DFT results

When the (100) surface of MnCoSb [Fm-3m] (ending in Sb over 4 Co and, on the other side, ending in Sb over Mn4Sb2 and 4 Co) is calculated with DFT-r2SCAN, the γ_avg is 1.36 J/m2 and the mean direction-averaged surface stress (tensile positive) is 1.2 N/m.
We ran DFT-r2SCAN on the (110) facet of Y2Au2In [P4/mbm] (terminated by 2 In over Y and, on the other side, terminated by Y over Au) and found that its γ_avg is 1.27 J/m2 and its mean direction-averaged surface stress (tensile positive) is 0.7 N/m.
We ran DFT-r2SCAN on the (116) facet of Sr2Cr3As2O2 [I4/mmm] (terminated by half a layer of Sr2O2 over Cr2.5As2 (out of Cr3As2) and Sr2O2 and, on the other side, terminated by 0.5 Cr (out of Cr3As2) over half a layer of Sr2O2 and Cr3As2) and found that its γ_avg is 1.23 J/m2 and its mean direction-averaged surface stress (tensile positive) is 0.2 N/m.
When the (001) facet of FeNiRh4Al2 [P4/mmm] (terminated by NiAl over 2 Rh and, on the other side, terminated by 2 Rh over FeAl) is calculated with DFT-r2SCAN, the γ_avg is 2.51 J/m2 and the mean direction-averaged surface stress (tensile positive) is 2.5 N/m.
When the (010) surface of BaAl2O4 [P212121] (ending in Ba2O2 over 2 Al and, on the other side, ending in 2 Al over 2 O, pattern: 1 of 2 that end so) is calculated with DFT-r2SCAN, the γ_avg is 1.22 J/m2, the offset of occupied surface levels above the VB edge is 0.88 eV and the mean direction-averaged surface stress (tensile positive) is -0.1 N/m.
We ran DFT-r2SCAN on the (010) facet of Sc6Se2S [P2_1/c] (terminated by Sc over S and, on the other side, terminated by Se over Sc) and found that its γ_avg is 1.27 J/m2 and its mean direction-averaged surface stress (tensile positive) is 1.1 N/m.
When the (0001) facet of P3-type NaVS2 (terminated by half a layer of Na over S) is calculated with DFT-r2SCAN, the γ_avg is 0.74 J/m2 and the mean direction-averaged surface stress (tensile positive) is -0.3 N/m.
We ran DFT-r2SCAN on the (100) surface of Sc5Sb3 [Pnma] (ending in 2 Sb over Sc and, on the other side, ending in 2 Sc over Sb) and found that its γ_avg is 1.04 J/m2 and its mean direction-averaged surface stress (tensile positive) is 0.9 N/m.
We ran DFT-r2SCAN on the (111) facet of Heusler Ru2MnSi (terminated by Si over Ru and, on the other side, terminated by Ru over Mn) and found that its γ_avg is 3.02 J/m2 and its mean direction-averaged surface stress (tensile positive) is 0.8 N/m.
We ran DFT-r2SCAN on the (100) facet of full-Heusler Co2FeAl (terminated by 2 Co over FeAl and, on the other side, terminated by FeAl over 2 Co) and found that its γ_avg is 2.78 J/m2 and its mean direction-averaged surface stress (tensile positive) is 2.7 N/m.
We ran DFT-r2SCAN on the (110) surface of La2Rh2Ga [Cmce] (ending in Ga over LaRh and, on the other side, ending in LaRh over LaRh) and found that its γ_avg is 1.06 J/m2 and its mean direction-averaged surface stress (tensile positive) is 0.9 N/m.
When the (010) facet of Sc9Te2 [Cmc2_1] (terminated by 2 Te over Sc (out of 3 Sc) and Sc and, on the other side, terminated by 2 Sc (out of 3 Sc) over Sc, 2 Te, Sc, 3 Sc, Sc, Sc, 3 Sc, 3 Sc, Sc, Sc and 3 Sc) is calculated with DFT-r2SCAN, the γ_avg is 1.14 J/m2 and the mean direction-averaged surface stress (tensile positive) is 0.7 N/m.
When the (112) facet of Hf3SiO8 [I-42m] (terminated by 3 O over O and Hf3Si and, on the other side, terminated by O over O and 2 O) is calculated with DFT-r2SCAN, the γ_avg is 1.51 J/m2, the offset of occupied surface levels above the VB edge is 1.22 eV, the offset of the empty surface band minimum below the bulk CBM is 0.34 eV and the mean direction-averaged surface stress (tensile positive) is 2.5 N/m.
When the (001) facet of Ba3Sc2Cr2As2O5 [I4/mmm] (terminated by half a layer of Ba over As and, on the other side, terminated by half a layer of Ba over 2 O) is calculated with DFT-r2SCAN, the γ_avg is 0.98 J/m2 and the mean direction-averaged surface stress (tensile positive) is 0.4 N/m.
We ran DFT-r2SCAN on the (103) surface of Ag4Cu3F10 [I4/mmm] (ending in Ag over F and, on the other side, ending in F over Ag, F and CuF) and found that its γ_avg is 0.48 J/m2 and its mean direction-averaged surface stress (tensile positive) is 0.8 N/m.
When the (110) facet of Nb3In [Pm-3n] (terminated by half a layer of Nb over In and, on the other side, terminated by half a layer of Nb over Nb and Nb) is calculated with DFT-r2SCAN, the γ_avg is 2.08 J/m2 and the mean direction-averaged surface stress (tensile positive) is 1.5 N/m.
We ran r²SCAN+rVV10 on the (100) facet of CdSb2 [I4_122] (terminated by Sb over 2 Cd and, on the other side, terminated by 2 Sb over Sb) and found that its γ_avg is 0.52 J/m2 and its mean direction-averaged surface stress (tensile positive) is 0.5 N/m.
We ran DFT-r2SCAN on the (0001) facet of Mg15Si [P-6m2] (terminated by Mg3Si over 3 Mg and, on the other side, terminated by 3 Mg over Mg) and found that its γ_avg is 0.58 J/m2 and its mean direction-averaged surface stress (tensile positive) is 1.2 N/m.
When the (100) facet of ZnInGeAs3 [Cm] (terminated by Zn over As and, on the other side, terminated by InAs over Ge) is calculated with r²SCAN+rVV10, the γ_avg is 0.81 J/m2 and the mean direction-averaged surface stress (tensile positive) is 0.1 N/m.
When the (100) facet of Sc3Pt2Au [P4/mmm] (terminated by Pt2Au over 3 Sc and, on the other side, terminated by 3 Sc over Pt2Au) is calculated with DFT-r2SCAN, the γ_avg is 1.74 J/m2 and the mean direction-averaged surface stress (tensile positive) is 0.8 N/m.
When the (001) facet of MgHf2Zn3 [P4/mmm] (terminated by Mg over Zn and, on the other side, terminated by Zn over Hf, Zn and Hf) is calculated with DFT-r2SCAN, the γ_avg is 0.98 J/m2 and the mean direction-averaged surface stress (tensile positive) is -0.1 N/m.
We ran DFT-r2SCAN on the (001) facet of Bi2NiCoO6 [P2_1/c] (terminated by 2 O over NiCo and, on the other side, terminated by Bi2O2 over 2 O) and found that its γ_avg is 0.80 J/m2 and its mean direction-averaged surface stress (tensile positive) is 1.4 N/m.
We ran DFT-r2SCAN on the (011) facet of MgNb2O4 [Pbcm] (terminated by Nb over 2 O and, on the other side, terminated by 2 O over MgNb) and found that its γ_avg is 2.23 J/m2 and its mean direction-averaged surface stress (tensile positive) is 2.0 N/m.
When the (100) facet of Cu7Ag [P4/mmm] (terminated by Cu3Ag over 4 Cu and, on the other side, terminated by 4 Cu over Cu3Ag) is calculated with DFT-r2SCAN, the γ_avg is 1.66 J/m2 and the mean direction-averaged surface stress (tensile positive) is 1.4 N/m.